We ran transition-state theory on RPBE//r2SCAN+rVV10 on the reaction O-AlMe2* + Me2NNH2 → O-AlMe(NHNMe2)* + CH4 (co-reactant's ligand exchange; following O-H* + AlMe3 → O-AlMe2* + CH4; the grafted Al is bonded to one O and one OH of the surface) on OH-terminated α-cristobalite SiO2(101) with 4.9 OH nm⁻² as single silanols (cell area 1.63 nm²) (remark: r2SCAN+rVV10 missed its lab check on barriers) and found that its base-10 logarithm of the forward reaction rate constant (s⁻¹) from the adsorbed complex at 100 °C is 0.8, its base-10 logarithm of the forward reaction rate constant (s⁻¹) from the adsorbed complex at 200 °C is 3.1, its base-10 logarithm of the forward reaction rate constant (s⁻¹) from the adsorbed complex at 300 °C is 4.6 and its base-10 logarithm of the forward reaction rate constant (s⁻¹) from the adsorbed complex at 400 °C is 5.6.